Sc2PtAl [P4/mmm]; DFT-r2SCAN; small-sphere absorption in water over the 400–700 nm range: 18 μm²/μm³; small-sphere absorption in water over the 700–1350 nm range: 5.3 μm²/μm³
Hg₃Li₈ [No. 166]; DFT-r2SCAN; small-sphere absorption in water over the 400–700 nm range: 61 μm²/μm³; small-sphere absorption in water over the 700–1350 nm range: 1.6 μm²/μm³
ordered Hf₀.₅Ti₀.₅Mn [No. 123]; DFT-r2SCAN; small-sphere absorption in water over the 400–700 nm range: 17 μm²/μm³; small-sphere absorption in water over the 700–1350 nm range: 8.6 μm²/μm³
Sr3Au4Si2 [C2/m]; DFT-r2SCAN; small-sphere absorption in water over the 400–700 nm range: 32 μm²/μm³; small-sphere absorption in water over the 700–1350 nm range: 4.9 μm²/μm³